Calculated properties

Ca3Ga4C6 in P6/mmm, (0001) surface by DFT (r2SCAN) => E_surf 0.54 J m-2
SnInO2 in I4mm, (1 1 2) face by DFT (r2SCAN) => E_surf 0.13 J m-2
Mo6NbN4 in C2/m, (0 1 0) face by DFT (r2SCAN) => E_surf 2.15 J m-2
Ti7Fe17Si8 in Fm-3m, (111) surface by DFT (r2SCAN) => E_surf 2.70 J m-2